{"formula": "amorphous In-Ga-Zn oxide (In:Ga:Zn = 10:1:1)", "case": "O atom (bonded to 2 In and 1 Ga; 2.36 Å from the defect) at an O vacancy holding one H (charge +1; as H on metal; the missing O was bonded to 2 In, 1 Ga and 1 Zn; nearest metals In at 2.1 Å, Zn at 2.2 Å, In at 2.2 Å, Ga at 2.4 Å and In at 3.6 Å)", "xc": "r²SCAN", "remark": "such values missed their lab check; a learned potential made the glass", "nuclear quadrupole coupling constant C_Q of ¹⁷O [MHz]": 4.33, "asymmetry parameter η of the electric field gradient tensor": 0.59}
{"formula": "a-InGaZnO (In:Ga:Zn = 1:3:2)", "case": "O atom (bonded to 2 Ga and 1 Zn; 2.71 Å from the defect) at an O vacancy holding two H (charge 0; as two H on metals; the missing O was bonded to 1 Ga and 3 Zn; nearest metals Ga at 1.8 Å, Zn at 2.0 Å, Zn at 2.2 Å, Zn at 2.2 Å and Ga at 3.0 Å)", "xc": "HSE06 on r²SCAN geometries", "remark": "such values missed their lab check; a learned potential made the glass", "nuclear quadrupole coupling constant C_Q of ¹⁷O [MHz]": 4.81}
{"formula": "a-InGaZnO (In:Ga:Zn = 2:2:1)", "case": "O atom (bonded to 2 Ga and 1 Zn; 3.79 Å from the defect) at interstitial H (charge -1; as H on metal; nearest metals Zn at 1.6 Å, In at 2.0 Å, In at 3.3 Å, Ga at 3.4 Å and In at 3.6 Å)", "xc": "HSE06 on r²SCAN geometries", "remark": "such values missed their lab check; a learned potential made the glass; usually not the lowest form at this charge; includes a lasting rearrangement of the glass", "nuclear quadrupole coupling constant C_Q of ¹⁷O [MHz]": 5.44}
{"formula": "a-InGaZnO (In:Ga:Zn = 1:1:2)", "case": "O atom (bonded to 1 In, 1 Ga and 2 Zn; 2.91 Å from the defect) at an O vacancy (charge 0; the missing O was bonded to 1 Ga and 2 Zn; nearest metals Ga at 1.5 Å, Zn at 1.6 Å, Zn at 2.0 Å, Zn at 3.5 Å and Zn at 3.6 Å)", "xc": "HSE06 on r²SCAN geometries", "remark": "such values missed their lab check; a learned potential made the glass", "nuclear quadrupole coupling constant C_Q of ¹⁷O [MHz]": 2.00}